Computed values

compound	space group	case	theory	cell volume per atom [Å³/atom]
PRuTi	P6̄2m	-	r2SCAN	13.7
HfSe₀.₇₅S₂.₂₅	P2₁/m	disordered solid solution	r²SCAN+rVV10	21.3
Zr₂Si₀.₅Rh₀.₅	I4/mcm	disordered solid solution	r2SCAN	19.6
Pb₀.₉₃₈Ni₀.₀₆₂S	Fm3̄m	disordered solid solution	r²SCAN+rVV10	25.8
Sr2Co0.25Ca0.75WO6	P-1	random alloy	r²SCAN+U	13.5
CrRhTe₄	P2/m	-	r²SCAN+rVV10	25.0
ZnSi₀.₂₅Ge₀.₇₅N₂	Pna2₁	disordered solid solution	r2SCAN	11.1
Sc3Te4	C2/m	-	r²SCAN+rVV10	28.5
TaSe3	P21/m	-	r²SCAN+rVV10	21.9
Gd₂.₁₆₇Y₀.₈₃₃GaO₆	Cmc2₁	disordered solid solution	r2SCAN	13.7
V₀.₂₅Pd₀.₇₅F₃	C2/c	disordered solid solution	r²SCAN+U	12.9
ScSbAs (26.7% As)	Fm3̄m	disordered solid solution	r²SCAN+rVV10	23.8
ZnSi₀.₈₇₅Ge₀.₁₂₅N₂	Pna2₁	disordered solid solution	r2SCAN	10.4
CuGeSc	P6̄2m	-	r2SCAN	16.1
Ge3O4	P42/mbc	-	r2SCAN	13.0
Rb2Sc2As2O	I4/mmm	-	r²SCAN+rVV10	24.0